Computed values

r²SCAN predicts that Sc4RhGa3 in P4/mmm, no. 123 has a density of electronic states at εF of 0.44 per eV per atom.

r²SCAN predicts that CaLa3Rh2Si6 in P6/mmm, no. 191 has a density of electronic states at εF of 0.33 per eV per atom.

r2SCAN+rVV10 gives Y6As5 in C2/m, no. 12 a density of electronic states at εF of 0.24 per eV per atom.

r2SCAN+rVV10 predicts that UZrSe4 in C2/m has a density of electronic states at εF of 0.38 per eV per atom.